Calculated properties

When Br diffusion in bulk Rh is calculated with RPBE (remark: the same calculation in r2SCAN missed its lab check), the relative stability of substitutional Br (energy above the lowest-energy Br state there) is 0.00 eV and the energy of the Br–vacancy pair on the Rh lattice sites above the Br ground-state configuration there is 0.72 eV.